formula	case	method	remark	binding energy per atom against free atoms (positive if bound) [eV]	energy to split into adsorbed clusters of 4 and 2 atoms [eV]
Nb_6 supported on CH3-passivated Si(111), every top-layer Si atom capped by a single CH3	minimum-energy configuration found, non-reacted with the surface	HSE06+D3(BJ)//r²SCAN+rVV10	the same calculation in r2SCAN+rVV10 missed its lab check; may include a change of the surface itself; rests on an intact structure that is metastable against reacting with the surface	3.75	5.80